Calculated properties

According to DFT (r2SCAN), tetragonal Mg<sub>2</sub>Rb<sub>2</sub>SbAs (P4mm, #99) has a calculated E<sub>g</sub> of 1.48 eV.
At the HSE06+D3 level, orthorhombic CdLi<sub>2</sub>SiSe<sub>4</sub> (Pmn2<sub>1</sub>, #31) shows a calculated E<sub>g</sub> of 3.17 eV.
At the DFT (r2SCAN) level, YbY2HfSe6 (R3) shows a calculated E<sub>g</sub> of 0.39 eV.
According to hybrid DFT (HSE06), monoclinic W<sub>3</sub>Mg<sub>4</sub>TeO<sub>16</sub> (C2, #5) has a calculated E<sub>g</sub> of 4.59 eV.
At the hybrid DFT (HSE06) level, Cd3SnSF6 (Pc) shows a calculated E<sub>g</sub> of 2.55 eV.
According to r²SCAN+U+rVV10, orthorhombic V<sub>2</sub>O<sub>5</sub> (vanadium oxide) (Pnma, #62) has a calculated E<sub>g</sub> of 2.96 eV. When V2O5 (Pmmn) is measured, the band gap is 2.2 eV.
At the DFT (r2SCAN) level, orthorhombic WNi<sub>5</sub>Cu<sub>3</sub> intermetallic (Pmmn, #59) shows a calculated E<sub>g</sub> of 0.00 eV.
According to DFT (r2SCAN), rhombohedral Sc<sub>3</sub>KAs<sub>2</sub>Te<sub>2</sub> (R-3m, #166) has a calculated E<sub>g</sub> of 0.00 eV.